Computed values

| crystal | space group | method | interband ε2 at 0.5 eV | interband ε2 at 0.75 eV | interband ε2 at 1 eV | interband ε2 at 1.25 eV | interband ε2 at 1.5 eV | interband ε2 at 2 eV |
|---|---|---|---|---|---|---|---|---|
| MgTaPd₁₄ | P4/mmm | DFT-r2SCAN | 79 | 57 | 46 | 37 | 31 | 27 |